First-principles data

Q: What does optB88-vdW give for a substitutional Ag impurity in face-centered cubic scandium (substituted fraction x = 1/27) (remark: doubtful: it includes the strain energy of another functional's geometry)?
A: The substitution energy E<sub>sub</sub> is -0.20 eV.

Q: What does r2SCAN+rVV10 give for Al substituting for Si in Ge4Si (R-3m) (1 in 14) (remark: doubtful: it includes the strain energy of another functional's geometry)?
A: The substitution energy E<sub>sub</sub> is 0.11 eV.

Q: What does GGA-PBEsol give for Te-site As in cubic Be<sub>4</sub>Te<sub>3</sub>Se (#215) (substituted fraction x = 1/12) (remark: doubtful)?
A: The substitution energy E<sub>sub</sub> is 1.08 eV.

Q: What does AM05 give for Ga-site Al in rhombohedral InGaZnO<sub>4</sub> (IGZO) (#160) (substituted fraction x = 1/4) (remark: doubtful: it includes the strain energy of another functional's geometry)?
A: The substitution energy E<sub>sub</sub> is -2.61 eV.